{"compound": "amorphous SiO2 with 4.1 OH per nm²", "system": "Hf(NO3)4 adsorbed on a full inhibitor layer of (dimethylamino)trimethylsilane (bound by SiMe3(NMe2) + H* → SiC3H9* + C2H7N; 2.8 per nm²), 1.45 nm² cell", "method": "ωB97M-V//r2SCAN+rVV10", "remark": "not checked against measurements; one patch of a glass that a learned potential made; the slab has a lower form", "E_ads of the molecule (negative = bound) [eV]": -0.79}
{"compound": "amorphous Si3N4 surface with 4.3 NH2 nm⁻² and 4.3 NH nm⁻²", "system": "Mo(CO)6 adsorbed on a full inhibitor layer of 1,2,4-triazole (bound by triazole + NH2* → C2H2N3* + NH3; 3.4 per nm²), supercell area of 1.16 nm²", "method": "ωB97M-V//r2SCAN+rVV10", "remark": "not checked against measurements; one patch of a glass that a learned potential made; the slab has a lower form", "E_ads of the molecule (negative = bound) [eV]": -0.75}
{"compound": "bare Ru(0001) slab", "system": "trimethoxy(propyl)silane adsorbed, supercell area of 1.01 nm²", "method": "optB88-vdW//r2SCAN+rVV10", "remark": "not checked against measurements", "E_ads of the molecule (negative = bound) [eV]": -1.58}
{"compound": "bare Cu(111)", "system": "octylphosphonic acid adsorbed, 1.48 nm² cell", "method": "optB88-vdW//r2SCAN+rVV10", "remark": "not checked against measurements; crowded by its periodic images", "E_ads of the molecule (negative = bound) [eV]": -1.69}